compound	symmetry	theory	ion-clamped dielectric constant (r²SCAN)
AgMgGaTe$_3$	Cm	DFT-r2SCAN	7.93